Calculated properties

We ran G₀W₀@r2SCAN on trigonal Sc4In2O9 (P-3c1, no. 165) and found that its computed direct–fundamental quasiparticle gap difference (G₀W₀, electron–hole interaction neglected) is 0.00 eV.